First-principles data

InGa2Al2As5 (Cm), +1% uniaxial strain along [010] by PET-OMAD-S (machine-learned potential) → strain energy 0.603 meV atom⁻¹, axial stress under uniaxial loading (tensile positive) 0.837 GPa